Simulation summary

We ran HSE06 on r²SCAN geometries on an In atom (bonded to 5 O; 3.71 Å from the defect) at interstitial H (charge -1; as H on metal; nearest metals In at 1.8 Å, In at 2.1 Å, Ga at 2.9 Å, In at 3.6 Å and In at 3.7 Å) in amorphous In-Ga-Zn-O (In:Ga:Zn = 10:1:1) (remark: such values missed their lab check, which had only other elements; a learned potential made the glass; usually not the lowest form at this charge) and found that its quadrupole coupling constant C_Q of ¹¹⁵In is -303 MHz.